tetragonal Sc4Co3Ru (P4/mmm, no. 123)
functional: r²SCAN
largest atomic magnetic moment: 1.25 μB
μ0M: 0.00 T
Fermi-level spin polarization magnitude: 0.00 %

LiMn6O12 (P1)
functional: r²SCAN
largest atomic magnetic moment: 3.15 μB
μ0M: 0.00 T
energetic preference for ferromagnetism over the lowest-lying alternative ordering: -22 meV per magnetic atom